Calculated properties

With DFT-r2SCAN, we obtain for LiPuAs₂ in #6 a net magnetic moment of 0.0 μB per atom.
With DFT-r2SCAN, we obtain for KTlReF₆ in #163 a net magnetic moment of 0.3 μB per atom.
With DFT-r2SCAN, we obtain for Gd₄BC₂Br₃ in #11 a net magnetic moment of 2.9 μB per atom.
Calculations on InVF₄ in #15 with r2SCAN+U yield a net magnetic moment of 0.0 μB per atom.
With r2SCAN+U, we obtain for CuCoAlO₄ in #76 a net magnetic moment of 0.0 μB per atom.
With DFT-r2SCAN, we obtain for Ti6MoRu in I4/mmm a net magnetic moment of 0.0 μB per atom.
With r2SCAN+U, we obtain for MoO₂Te in #2 a net magnetic moment of 0.0 μB per atom.
Calculations on Cu₂MgO₄ in #74 with DFT-r2SCAN yield a net magnetic moment of 0.0 μB per atom.